cubic titanium carbide, H interstitial, ground-state configuration along the migration path
functional: DFT (PBEsol)
remark: a doubtful electronic state; not checked against measurements
V_rel: 2.5 Å³